Mo₂Y₂O₇ (I4₁/a, no. 88) | r2SCAN+U | ΔEf -2.96 eV per atom